DFT results

anatase TiO2 (I41/amd), Bi on Ti's site, charge -1, atom: Bi with 6 O at 2.17 to 2.30 Å, part of the defect by r²SCAN ΔSCF (remark: such values missed their lab check, which had only other elements; the frozen core may make Bi's shifts too large) -> Bi 4f BE shift referenced to the bismuth-on-titanium defect with charge +1 -1.10 eV, initial-state term of ΔEB(Bi 4f) (reference: Bi on the Ti site, defect charge +1) -1.15 eV, final-state relaxation contribution to the Bi 4f BE shift (reference: Bi on the Ti sublattice at charge +1) 0.05 eV
hexagonal lanthanum sesquioxide (P3̄m1), bismuth on the lanthanum site (Bi_La), charge +2, on the O site with 4 La at 2.37 to 2.45 Å, atom: Bi with 6 O at 2.12 to 2.21 Å, part of the defect by r²SCAN ΔSCF (remark: such values missed their lab check, which had only other elements; the frozen core may make Bi's shifts too large) -> Bi 4f BE shift referenced to the bismuth-on-lanthanum defect with charge 0 0.39 eV, initial-state term of ΔEB(Bi 4f) (reference: Bi on the La site, defect charge 0) 0.47 eV, final-state relaxation contribution to the Bi 4f BE shift (reference: Bi on the La sublattice at charge 0) -0.08 eV